Simulation summary

Crystal & System & Functional & Remark & Result \\
\hline
solid In(C15H22BN6) (C15H22BN6 has SMILES Cc1cc(C)n([BH-](n2nc(C)cc2C)n2nc(C)cc2C)n1) & molecular crystal, space group Pnma, 4 formula units per primitive cell & rev-vdW-DF2 & this method missed its lab check on differences between like compounds; this functional's sublimation energies depend on the pseudopotentials & E$_{sub}$ (no ZPE or thermal corrections) 142.1 kJ mol⁻¹; enthalpy of sublimation at 298 K, estimated as the static sublimation energy minus 2RT 137.1 kJ mol⁻¹; ΔE (crystal → unrelaxed gas-phase molecules) 148.2 kJ mol⁻¹; energy of the gas-phase optimised molecule relative to the isolated molecule in its crystal conformation -6.1 kJ mol⁻¹ \\
Sn impurity at the bcc-Mo Σ19(116)[1-10] STGB & one solute atom per 0.61 nm² & DFT-PBEsol & only its sign in r2SCAN was checked against measurements & change in ideal work of separation per segregant atom, Rice-Wang thermodynamic model, segregant remaining at its as-fractured site (negative if embrittling) -1.08 eV \\